Computed values

r2SCAN+rVV10 run on ScPaSe4 (space group C2/m) finished: calculated direct gap E_g,dir with spin-orbit coupling included = 1.07 eV
DFT-r2SCAN run on La21Co8Sn7C12 (space group Fm-3m, no. 225) finished: DOS(E_F) (with SOC) = 0.52 per eV per atom
DFT-HSE06 run on CoF2 (space group Pa-3) finished: calculated min. direct gap = 5.02 eV
DFT-r2SCAN run on TaPdCu (space group P-6m2, no. 187) finished: mean atomic volume = 14.6 Å³/atom
DFT-r2SCAN run on MgMnMo2N4 (space group P2/c, no. 13) finished: stiffness coefficient c46 = -4.4 GPa
DFT-r2SCAN run on Ta3C2 (space group R-3m) finished: average volume of tantalum atoms by Bader partitioning = 13.7 Å³, average volume of carbon atoms by Bader partitioning = 11.2 Å³
r2SCAN+rVV10 shifted to the HSE06 gap run on RbK2Ag3Bi2 (space group R-3m, no. 166) finished: refractive index at 589 nm (E ⊥ c) = 4.27, index of refraction for c-polarized light (589 nm) = 6.16
DFT-r2SCAN run on Rb2NaNpO4 (space group P2/m, no. 10) finished: CBM effective mass = 11.00 m_e